| Crystal | Symmetry | Functional | Remark | Mixing enthalpy with respect to I-4m2 HfSnSi2O8 and I-4m2 WSnSi2O8 [meV atom⁻¹] |
|---|---|---|---|---|
| Sn2WHfSi4O16 | P-4m2, #115 | SCAN | doubtful: it includes the strain energy of another functional's geometry | 2.751 |